a-Al18.6Ba15B10.6O49.6N6.1 was studied in r2SCAN (remark: a learned potential made the glass), where its static relative permittivity εr equals 11.178.